PBEsol predicts that the band of the Hf-N stretch of N bonded to two C and Hf (mixed with the rock of CH3 bonded to C; 2 modes per cell) at the reacting site after the step Si-H* + Hf(NEtMe)4 → Si-Hf(NEtMe)3* + HNEtMe on H–Si(111) (one Si–H bond per surface Si) (lateral cell size 1.2 nm²) (remark: not checked against measurements; the product may have lower forms) has a surface-normal component of the infrared intensity per cell of 0.0 km/mol.
rev-vdW-DF2 predicts that the band of the antisymmetric deformation of CH3 bonded to Si (2 modes per cell) at the reacting site before the step Cl* + SiMe3* → SiMe3Cl (earlier: SiMe3Cl dissociates at its bond to Cl) on pristine Mo(110) (lateral cell size 1.1 nm²) (remark: not checked against measurements) has a surface-normal component of the infrared intensity per cell of 0.6 km/mol.